Calculated properties

- MoO2I adsorbed on the Si-terminated (112) surface of tetragonal MoSi2: rev-vdW-DF2 (remark: the surface itself rearranges) shortest Mo–Si bond length between adsorbate and surface 2.56 Å, shortest Mo-Mo bond length at the adsorbate/surface interface 3.28 Å, shortest O–Si bond length between adsorbate and surface 1.68 Å, Mo–I bond distance in the adsorbate 2.77 Å, length of the longest Mo-O bond within the adsorbed species 1.94 Å
- surface-bound MoO2Cl on silicon-terminated Mo3Si(110): rev-vdW-DF2 shortest Mo–Si bond length between adsorbate and surface 2.48 Å, shortest Mo-Mo bond length at the adsorbate/surface interface 2.70 Å, shortest O–Si bond length between adsorbate and surface 1.72 Å, shortest O–Mo bond length between adsorbate and surface 2.21 Å, Mo–Cl bond distance in the adsorbate 2.35 Å, length of the longest Mo-O bond within the adsorbed species 2.02 Å